Computed values

r2SCAN+rVV10 run on ScF3(100), fivefold site, top Sc atom (originally bonded to 5 F) carrying 2 NH2 (the surface has 2 F fewer), A = 1.62 nm² per surface cell (remark: includes a rearrangement of the surface) finished: Bader charge of the Sc atom = 2.21 e, total Bader charge of the ligands = -1.26 e, outward displacement of the Sc atom = -0.02 Å, length of the Sc atom's shortest bond to the surface = 2.02 Å, number of the Sc atom's remaining bonds to the surface = 4